{"compound": "(0001) face of beta-Si3N4 carrying 6.0 NH2 sites and 6.0 NH sites per nm²", "system": "loss peak (mostly the scissor of NH2 bonded to Si) in the infrared difference spectrum (after less before, reacting groups only, field normal to the surface, 20 cm-1 line width) of the step N-H* + HfCl4 → N-HfCl3* + HCl, 1.5 nm² surface cell", "method": "r²SCAN+rVV10", "remark": "not checked against measurements; the product may have lower forms", "magnitude of the negative IR difference peak per cell, as the intensity of one line of equal height [km/mol]": 120}
{"compound": "gas-phase ligand exchange SiBr4 + Al(N(CH3)2)3 → SiBr3N(CH3)2 + Al(N(CH3)2)2Br", "method": "r²SCAN-D4//ωB97X-D3(BJ)", "remark": "not checked against measurements", "enthalpy barrier at 298 K with respect to the free reactants on the singlet potential energy surface [kJ mol⁻¹]": 15.2}
{"compound": "GaF3(01-12) plus one GaF3 unit", "system": "reaction GaBr2* + F* + SiBr4(g) → GaBr3* + SiFBr3(g) at the added Ga atom (originally bonded to 6 F), 2.01 nm² supercell", "method": "rev-vdW-DF2//r²SCAN+rVV10", "remark": "not checked against measurements; a state may be metastable", "reaction energy ΔE for taking up the ligand [eV]": -0.72}
{"compound": "pristine (-111) facet of m-ZrO2", "system": "C atom (bonded to 3 H and S) of intact adsorbed MeSH, at a coverage of 0.75/nm²", "method": "HSE06 ΔSCF on r²SCAN+rVV10 geometries", "remark": "not checked against measurements; at best metastable, as a reacted form is lower", "core-level C 1s binding-energy shift (relative to C bonded to 3 H and S in gaseous MeSH) [eV]": -0.67}
{"compound": "amorphous In-Zn-O with In:Zn = 1:5", "system": "O atom (neighbours Zn at 1.98 Å (which has 4 O), Zn at 2.02 Å (4 O), In at 2.18 Å (5 O), In at 2.34 Å (5 O); 2.62 Å from the defect) at an O vacancy holding one H (charge +1; as H on metal; the missing O was bonded to 2 In and 1 Zn; nearest metals Zn at 2.0 Å, In at 2.1 Å, In at 2.5 Å, Zn at 2.8 Å and Zn at 3.2 Å)", "method": "LAK on r²SCAN geometries", "remark": "such values missed their lab check; a learned potential made the glass; the sign means little, as η is near 1", "¹⁷O NMR quadrupolar coupling parameter C_Q [MHz]": -2.25, "η (EFG)": 0.87}
{"compound": "RuCl2(CO)3 adsorbed on Ru(0001) precovered with 10.1 O per nm²", "system": "1.59 nm² cell", "method": "optB88-vdW//rev-vdW-DF2", "remark": "the same calculation in rev-vdW-DF2 missed its lab check on clean surfaces; an adsorbed state may be short-lived; it may split as it lands; the clean surface's cell may differ in width; it binds differently on the clean surface", "change in adsorption energy relative to the clean surface (positive = weaker binding) [eV]": 2.07}
{"compound": "clean (10-10) surface of GaN", "system": "Mo atom (bonded to 6 F, and to N of the surface) of intact adsorbed MoF6, at a coverage of 1.01/nm²", "method": "r²SCAN ΔSCF on r²SCAN+rVV10 geometries", "remark": "not checked against measurements; less sure, as electrons probably drifted into a level that the hole pulls down; less sure for a transition metal in a compound", "Mo 3d5/2 binding energy shift relative to Mo bonded to 6 F in gas-phase MoF6 [eV]": -5.70, "final-state term of ΔBE(Mo 3d5/2) vs. gas-phase MoF6 (reference Mo bonded to 6 F) [eV]": -3.61}
{"compound": "diamond cubic Si", "space_group": "Fd-3m", "system": "Na in an interstitial position (Na_i), charge +1, Td symmetry, local vibrational mode: the only one, mostly of atoms other than the defect's Na, 3-fold degenerate", "method": "DFT-r2SCAN", "remark": "may depend on the cell's size and k-points", "maximum kinetic energy distribution (KED) fraction among the 4 silicon atoms 2.51 Å from the defect's sodium": 0.15, "2nd largest fractional contribution to the mode kinetic energy among the 4 Si neighbours 2.51 Å away from the Na of the defect": 0.13, "3rd largest fractional contribution to the mode kinetic energy among the 4 Si neighbors 2.51 Å away from the Na of the defect": 0.09, "4th largest fractional contribution to the mode kinetic energy among the 4 Si neighbours 2.51 Å away from the Na of the defect": 0.08, "largest single-atom fractional contribution to the kinetic energy of the mode among 4 nearby silicon atoms": 0.07, "modal KE fraction (nearby Si, 2nd highest value of 4)": 0.06}
{"compound": "interstitial H in amorphous In-Ga-Sn oxide (In:Ga:Sn = 4:1:1)", "system": "mean over O sites bonded to 2 In + 1 Ga", "method": "DFT-r2SCAN", "remark": "a learned potential made the glass; not checked against measurements", "energy relative to the mean O site, charge state +1 [eV]": -0.19}
{"compound": "amorphous Ga-Zn-O with Ga:Zn = 5:1", "system": "Ga atom (bonded to 4 O; 2.93 Å from the defect) at an O vacancy holding one H (charge +1; as H on metal; the missing O was bonded to 2 Ga and 1 Zn; nearest metals Ga at 1.8 Å, Ga at 2.2 Å, Zn at 2.4 Å, Ga at 2.9 Å and Ga at 3.1 Å)", "method": "DFT-r2SCAN", "remark": "such values missed their lab check; a learned potential made the glass", "nuclear quadrupole coupling constant C_Q of ⁷¹Ga [MHz]": 14.3, "η (EFG)": 0.34}
{"compound": "CoSi2", "space_group": "Fm-3m", "system": "Sb on Co's site, rich limits set by the pure elements or spontaneous vacancies, ignoring other compounds", "method": "optB86b-vdW on r²SCAN geometries", "remark": "not checked against measurements", "dissolution energy of Sb from bulk Sb (Co-rich) [eV]": 4.02, "dissolution energy of Sb from bulk Sb (Si-rich) [eV]": 2.67}
{"compound": "aqueous reaction Si(CH3)2(OSiH3)(CH=CH2) + HF → SiF(CH3)2(CH=CH2) + SiH3(OH)", "system": "1 M undissociated species in pure water, implicit solvent only", "method": "ωB97M-V/C-PCM//B3LYP-D4", "remark": "checked against only a few measurements", "free-energy change ΔG from reactants to products at 25 °C [kJ mol⁻¹]": -31.7}
{"compound": "acid hydrolysis of the Si–Cl bond in Si(SiH3)3–Cl (a cluster model of halogen-etched silicon) by H3O⁺ in aqueous solution", "system": "extra explicit waters: 4, etchant: 1 M, mechanism: associative", "method": "ωB97M-V/SMD//B3LYP-D4", "remark": "this method missed its lab check; probably too high, as the hydronium must stay beside the bond", "free energy of the pre-reaction complex with respect to the isolated reactants at 25 °C [kJ mol⁻¹]": 29.8, "relative Gibbs energy of the intermediate adduct (25 °C, separated reactants taken as zero) [kJ mol⁻¹]": 42.2, "Gibbs free energy of TS2 (Si–Cl bond cleavage with 2 H transfers) relative to the separated reactants at 25 °C [kJ mol⁻¹]": 50.9, "G_rel of the product complex (25 °C, reference: infinitely separated reactants) [kJ mol⁻¹]": 45.9}
{"compound": "α-cristobalite SiO2(101) slab bearing 4.9 single silanols (≡Si-OH) per square nanometer of surface", "system": "band of the rock of CH3 bonded to C (mixed with the twist of CH2 bonded to C and Mo; the higher in wavenumber of 2 such; one mode per cell) at the reacting site after the step O-MoCl4* + BEt3 → O-MoEtCl3* + BEt2Cl (earlier: MoCl5 binds at O-H and loses Cl as HCl), 1.6 nm² surface cell", "method": "r²SCAN+rVV10", "remark": "the product may have lower forms", "contrib. of named motion to band [%]": 51}
{"compound": "Y-doped zinc-blende AlN (25% of cations replaced)", "system": "zero external stress, random alloy modelled by one Al36Y12N48 SQS", "method": "DFT-r2SCAN", "remark": "not checked against measurements", "energy above the wurtzite phase [meV per formula unit]": 15.4}
{"compound": "Si3H8 adsorbed on Si-terminated C54-TiSi2(111) precovered with 3.9 (Cp) per nm²", "system": "1.82 nm² cell", "method": "r²SCAN+rVV10//rev-vdW-DF2", "remark": "the same calculation in rev-vdW-DF2 missed its lab check on clean surfaces; it may split as it lands; an adsorbed state may be short-lived; the layer has a lower arrangement that the search missed; the clean surface's cell may differ in width; it binds differently on the clean surface", "change in adsorption energy relative to the clean surface (positive = weaker binding) [eV]": 0.36}
{"compound": "Al(dmap)I adsorbed on Al/Cu-terminated η2-CuAl(001) (axes b < c < a)", "system": "dmap: 1-dimethylamino-2-propoxide", "method": "optB88-vdW//rev-vdW-DF2", "remark": "the same calculation in rev-vdW-DF2 missed its lab check", "formation energy from Al(s), CH4(g), H2O(g), NH3(g), HI(g) and H2(g) [eV]": -0.36}
{"compound": "gas-phase oxidative addition RhCp + H2S → RhHCp(SH)", "method": "ωB97X-D3(BJ)", "molar reaction entropy ΔrS at T = 298 K and p = 1 bar [J/(mol K)]": -155.3, "vibrational zero-point term in ΔrH [kJ mol⁻¹]": 11.0}
{"compound": "amorphous In-Ga-O with In:Ga = 1:2", "system": "O atom (bonded to 1 In and 2 Ga at 1.90 to 2.18 Å), quenched structure 7, no defects", "method": "LAK on r²SCAN geometries", "remark": "such values missed their lab check; a learned potential made the glass", "¹⁷O NMR quadrupolar coupling parameter C_Q [MHz]": -3.59}
{"compound": "A-type La2O3", "system": "Al–N complex (Al_La–N_O), charge -1, at a 4-fold site of O, C1 but nearly Cs symmetry, local vibrational mode: the 2nd highest of 4, mainly a stretch of O-Al", "method": "PBEsol at r²SCAN's lattice", "remark": "its lab check passed, but had no case like this", "harmonic vibrational frequency [cm^-1]": 604}
{"compound": "AlI3* on Al/Co-terminated CoAl(110) precovered with 6.6 Cl*/nm²", "system": "supercell area of 0.91 nm²", "method": "optB88-vdW//rev-vdW-DF2", "remark": "the same calculation in rev-vdW-DF2 missed its lab check on clean surfaces; the layer rearranges into a higher form than its reference, and a lower one may exist; an adsorbate has partly split; it may split as it lands; a ligand has nearly left the adsorbed molecule", "change in adsorption energy relative to the clean surface (positive = weaker binding) [eV]": 1.86}
{"compound": "reduced-density amorphous InGaZnO4 (ρ = 4.75 g cm⁻³)", "system": "O atom (bonded to 2 Ga and 1 Zn; 2.88 Å from the defect) at an O vacancy with one H 4.3 Å away (charge +1; as H on metal; the missing O was bonded to 2 In and 1 Ga; the metals nearest to the vacant site are Ga at 1.9 Å, In at 2.4 Å, In at 2.9 Å, Zn at 3.3 Å and Zn at 4.0 Å)", "method": "DFT-r2SCAN", "remark": "not checked against measurements; a learned potential made the glass; without the cell's charged background, about 0.2 eV higher per unit of positive charge; with the core hole its sign may differ", "initial-state oxygen 1s core-electron binding energy minus its mean value in the film without defects [eV]": 0.54, "initial-state contribution to the O 1s binding energy shift, referenced to the same atom with no defect present [eV]": 0.12}
{"compound": "step Al(CH3)2Cl* → Al(CH3)2* + Cl* on Cl-precovered RhAl(110) (Al/Rh termination, 5.9 Cl nm⁻²)", "system": "supercell area of 1.01 nm²", "method": "RPBE//rev-vdW-DF2", "remark": "only an estimate, as no saddle converged", "saddle-point energy with respect to the gaseous reactant [eV]": 1.36, "coverage-induced shift of the transition-state energy from its clean-surface value, both relative to the gas phase [eV]": 1.77}
{"compound": "one Ca atom on free-standing monolayer 1T-HfS2 with two S vacancies, one in each face and as close as they can be", "method": "HSE06+rVV10 on r²SCAN+rVV10 geometries", "remark": "not checked against measurements", "cross-layer diffusion barrier starting at the landing site [eV]": 2.24}